[r²SCAN+rVV10] C10H10Cl4OTi2 [P21/c]: electron DOS effective mass = 12 mₑ, conduction band effective density of states Nc at 300 K = 1.1e+21 per cm³, CB1–CB2 separation = 0.00 eV, valence-band hole effective mass = 3.1 mₑ, valence band DOS mass = 8.6 mₑ, VB effective density of states at 300 K = 6.4e+20 per cm³
[r²SCAN+rVV10] C12H20N6O8S2Zn [C2/m]: electron DOS effective mass = 4.0 mₑ, conduction band effective density of states Nc at 300 K = 2e+20 per cm³, CB1–CB2 separation = 0.14 eV, valence-band hole effective mass = 4.0 mₑ, valence band DOS mass = 6.0 mₑ, VB effective density of states at 300 K = 3.7e+20 per cm³
[r²SCAN+rVV10] C3H10N10O2 [P-1]: electron DOS effective mass = 10 mₑ, conduction band effective density of states Nc at 300 K = 8.2e+20 per cm³, CB1–CB2 separation = 0.03 eV, valence-band hole effective mass = 12 mₑ, valence band DOS mass = 8.1 mₑ, VB effective density of states at 300 K = 5.8e+20 per cm³
[r²SCAN+rVV10] C35H38O5 [P1]: electron DOS effective mass = 18 mₑ, conduction band effective density of states Nc at 300 K = 1.9e+21 per cm³, CB1–CB2 separation = 0.32 eV, valence-band hole effective mass = 16 mₑ, valence band DOS mass = 10 mₑ, VB effective density of states at 300 K = 8.4e+20 per cm³
[r²SCAN+rVV10] CaAgBiSe3 [P21/m]: electron DOS effective mass = 0.69 mₑ, conduction band effective density of states Nc at 300 K = 1.4e+19 per cm³, CB1–CB2 separation = 0.38 eV, valence-band hole effective mass = 1.1 mₑ, valence band DOS mass = 3.0 mₑ, VB effective density of states at 300 K = 1.3e+20 per cm³
[r²SCAN+rVV10] HfSnO3 [R-3]: electron DOS effective mass = 4.2 mₑ, conduction band effective density of states Nc at 300 K = 2.2e+20 per cm³, CB1–CB2 separation = 0.32 eV, valence-band hole effective mass = 0.57 mₑ, valence band DOS mass = 0.56 mₑ, VB effective density of states at 300 K = 1.1e+19 per cm³
[r²SCAN+rVV10] CH8GaN [C2/c]: electron DOS effective mass = 0.91 mₑ, conduction band effective density of states Nc at 300 K = 2.2e+19 per cm³, CB1–CB2 separation = 0.54 eV, valence-band hole effective mass = 3.4 mₑ, valence band DOS mass = 4.5 mₑ, VB effective density of states at 300 K = 2.4e+20 per cm³
[r²SCAN+rVV10] RbAmPS4 [P21/m]: electron DOS effective mass = 0.56 mₑ, conduction band effective density of states Nc at 300 K = 1.1e+19 per cm³, energy separation to the next conduction band of the same spin = 0.41 eV, exchange splitting between the conduction band minima of the two spin channels = 0.03 eV, valence-band hole effective mass = 5.0 mₑ, valence band DOS mass = 5.0 mₑ
[r2SCAN meta-GGA] Sr3Ca2Si2N6 [C2/c]: electron DOS effective mass = 0.47 mₑ, conduction band effective density of states Nc at 300 K = 8e+18 per cm³, CB1–CB2 separation = 0.51 eV, valence-band hole effective mass = 1.3 mₑ, valence band DOS mass = 1.8 mₑ, VB effective density of states at 300 K = 6.2e+19 per cm³
[r²SCAN+rVV10] SiH2Se [Pnna]: electron DOS effective mass = 1.1 mₑ, conduction band effective density of states Nc at 300 K = 3.1e+19 per cm³, CB1–CB2 separation = 0.05 eV, valence-band hole effective mass = 1.0 mₑ, valence band DOS mass = 1.1 mₑ, VB effective density of states at 300 K = 2.8e+19 per cm³
[r²SCAN+U] RaLuFe4O7 [P1]: electron DOS effective mass = 8.0 mₑ, conduction band effective density of states Nc at 300 K = 5.7e+20 per cm³, energy separation to the next conduction band of the same spin = 0.02 eV, valence-band hole effective mass = 25 mₑ, valence band DOS mass = 12 mₑ, VB effective density of states at 300 K = 1.1e+21 per cm³
[r2SCAN meta-GGA] Rb3La3PuO8 [R-3m]: electron DOS effective mass = 7.6 mₑ, conduction band effective density of states Nc at 300 K = 5.3e+20 per cm³, energy separation to the next conduction band of the same spin = 0.05 eV, exchange splitting between the conduction band minima of the two spin channels = 0.96 eV, valence-band hole effective mass = 7.1 mₑ, valence band DOS mass = 4.9 mₑ
[r2SCAN meta-GGA] RbLi2H3 [I4/mmm]: electron DOS effective mass = 1.6 mₑ, conduction band effective density of states Nc at 300 K = 5.2e+19 per cm³, CB1–CB2 separation = 1.69 eV, valence-band hole effective mass = 0.55 mₑ, valence band DOS mass = 0.80 mₑ, VB effective density of states at 300 K = 1.8e+19 per cm³
[r2SCAN meta-GGA] RbSn2(AsO4)3 [R-3c]: electron DOS effective mass = 0.35 mₑ, conduction band effective density of states Nc at 300 K = 5.1e+18 per cm³, CB1–CB2 separation = 1.90 eV, valence-band hole effective mass = 5.2 mₑ, valence band DOS mass = 4.7 mₑ, VB effective density of states at 300 K = 2.5e+20 per cm³
[r2SCAN meta-GGA] GdIrZn4 [F-43m]: electron DOS effective mass = 2.4 mₑ, conduction band effective density of states Nc at 300 K = 9.2e+19 per cm³, energy separation to the next conduction band of the same spin = 0.32 eV, valence-band hole effective mass = 0.19 mₑ, valence band DOS mass = 0.67 mₑ, VB effective density of states at 300 K = 1.4e+19 per cm³
[r²SCAN+rVV10] Fr2Tl3Br5 [C2/m]: electron DOS effective mass = 1.6 mₑ, conduction band effective density of states Nc at 300 K = 5.1e+19 per cm³, CB1–CB2 separation = 0.34 eV, valence-band hole effective mass = 2.5 mₑ, valence band DOS mass = 4.9 mₑ, VB effective density of states at 300 K = 2.7e+20 per cm³
[r²SCAN+U] Tl2UPuBr8 [P2/m]: electron DOS effective mass = 8.9 mₑ, conduction band effective density of states Nc at 300 K = 6.7e+20 per cm³, energy separation to the next conduction band of the same spin = 0.14 eV, exchange splitting between the conduction band minima of the two spin channels = 1.75 eV, valence-band hole effective mass = 24 mₑ, valence band DOS mass = 7.4 mₑ
[r2SCAN meta-GGA] La2ScCrSe6 [P21/c]: electron DOS effective mass = 0.57 mₑ, conduction band effective density of states Nc at 300 K = 1.1e+19 per cm³, energy separation to the next conduction band of the same spin = 0.03 eV, exchange splitting between the conduction band minima of the two spin channels = 0.77 eV, valence-band hole effective mass = 0.51 mₑ, valence band DOS mass = 0.47 mₑ
[r2SCAN meta-GGA] KCuF6 [R-3m]: electron DOS effective mass = 9.3 mₑ, conduction band effective density of states Nc at 300 K = 7.1e+20 per cm³, CB1–CB2 separation = 0.20 eV, valence-band hole effective mass = 5.3 mₑ, valence band DOS mass = 13 mₑ, VB effective density of states at 300 K = 1.1e+21 per cm³
[r²SCAN+rVV10] KHg5Cl11 [C2/m]: electron DOS effective mass = 0.51 mₑ, conduction band effective density of states Nc at 300 K = 9.2e+18 per cm³, CB1–CB2 separation = 1.01 eV, valence-band hole effective mass = 3.9 mₑ, valence band DOS mass = 8.2 mₑ, VB effective density of states at 300 K = 5.9e+20 per cm³
[r²SCAN+U+rVV10] Tl2HgMnBr6 [P-1]: electron DOS effective mass = 0.74 mₑ, conduction band effective density of states Nc at 300 K = 1.6e+19 per cm³, energy separation to the next conduction band of the same spin = 0.63 eV, valence-band hole effective mass = 0.74 mₑ, valence band DOS mass = 1.6 mₑ, VB effective density of states at 300 K = 5e+19 per cm³
[r²SCAN+rVV10] Rh3SBr7 [P3m1]: electron DOS effective mass = 5.7 mₑ, conduction band effective density of states Nc at 300 K = 3.4e+20 per cm³, CB1–CB2 separation = 0.04 eV, valence-band hole effective mass = 3.7 mₑ, valence band DOS mass = 6.7 mₑ, VB effective density of states at 300 K = 4.4e+20 per cm³
[r²SCAN+rVV10] TlLaSeS [R3m]: electron DOS effective mass = 5.4 mₑ, conduction band effective density of states Nc at 300 K = 3.1e+20 per cm³, CB1–CB2 separation = 0.20 eV, valence-band hole effective mass = 0.41 mₑ, valence band DOS mass = 0.42 mₑ, VB effective density of states at 300 K = 6.8e+18 per cm³
[r2SCAN meta-GGA] PuOsH5 [Cmcm]: electron DOS effective mass = 4.8 mₑ, conduction band effective density of states Nc at 300 K = 2.6e+20 per cm³, energy separation to the next conduction band of the same spin = 0.07 eV, valence-band hole effective mass = 13 mₑ, valence band DOS mass = 18 mₑ, VB effective density of states at 300 K = 1.9e+21 per cm³